First-principles data

Compound, Symmetry, Method, Result
MgAuGa intermetallic, Pnma, r2SCAN meta-GGA, average Bader volume of Mg 6.4 Å^3; average Bader volume of Au 30.4 Å^3; average Bader volume of Ga 17.3 Å^3
actinium cadmium chromium oxide AcCdCr2O8, I-4m2, r²SCAN+U shifted to the HSE06 gap, "computed absorption threshold measured from the band-gap energy 0.13 eV; E_onset (direct absorption, α = 10/μm) 2.01 eV; direct-transition absorption coefficient α(589 nm) 37 per μm; theoretical maximum power conversion efficiency of a 0.5 μm thick solar cell from direct absorption 21.2 %"